Computed values

crystal	space group	functional	volume [Å³ per atom]
Ba4CaTe5	R-3m	optB88-vdW	41.2
W2Mo3N5	P-6m2	PET-MAD-S 1.6 (machine-learned potential)	10.1